Simulation summary

In2MnZr2Se6(110) surface (space group C2/m), 10.9 Å slab by PBEsol -> largest spin moment on one atom 4.165 μB